{"formula": "NbTiC2", "sg": "P4/mmm", "xc": "r2SCAN", "density of electronic states g(E) within roughly 0.2 eV on either side of the Fermi level [states/eV per atom]": 0.305, "mean magnitude of the group velocity on the Fermi surface [10⁵ m/s]": 6.656, "free-carrier plasma energy averaged over all directions [eV]": 6.064, "bare in-plane plasma frequency ωp,ab [eV]": 6.007, "Drude plasma frequency for light polarized along c [eV]": 6.174, "bulk resistivity × MFP, directional mean [10⁻¹⁶ Ω m²]": 9.662}
{"formula": "Ga4TeSeS2", "sg": "Cm", "xc": "r2SCAN+D3(BJ)", "atomic volume [Å³/atom]": 25}
{"formula": "BaAg₂Br₈", "sg": "I422, No. 97", "case": "+2% strain applied along the [110] axis", "xc": "PBEsol", "atomic volume [Å³/atom]": 31}
{"formula": "Cs₂PbSe₂O₈", "sg": "R3̄m, No. 166", "xc": "PBEsol", "remark": "without LO-TO splitting", "highest phonon wavenumber at q = 0 (without LO–TO splitting) [cm-1]": 884}